First-principles data

1. KLiTlSb (space group No. 160), (11-20) slab, 9.4 Å thin film: DFT (r2SCAN) E_vac − E_VBM 3.44 eV